Computed values

ordered Ba<sub>0.5</sub>Sr<sub>0.5</sub>TiO<sub>3</sub> (I4mm, tetragonal) by DFT-r2SCAN → E<sub>hull</sub> 10 meV per atom, E<sub>coh</sub> 6.45 eV/atom, D<sub>calc</sub> 5.55 g/cc